Formula  Space group  System  Method  Remark  Energy of substitution [eV]
Y₄As₂S₃  P6̄m2  Zr_Y center (6-fold site), site fraction 1/12  PET-OMat-S+D3(BJ) (machine-learned potential)  -  1.34
WGeSi  I4mm  Al_Ge center, site fraction 1/9  optB88-vdW  doubtful: it includes the strain energy of another functional's geometry  -0.84
LaCuSi  P6₃/mmc  Sn_Si center, site fraction 1/8  PBE  doubtful: it includes the strain energy of another functional's geometry  0.33
rhombohedral perovskite CsGeBr₃  -  Ga_Ge center, site fraction 1/7  PBEsol  -  -0.02
TiMoTe₄  P6̄m2  I_Te center (next to 3 Mo), site fraction 1/16  rev-vdW-DF2  -  0.15
ordered Sn₀.₅Ge₀.₅  P6₃mc  Sb_Ge center, site fraction 1/18  PBE  doubtful: it includes the strain energy of another functional's geometry  0.30
ZnAlGaSe₄  I4̄  Ge_Ga center, site fraction 1/5  r²SCAN  -  2.04
SnPtSe₄  Imma  Fe_Pt center, site fraction 1/4  PBE  doubtful  0.94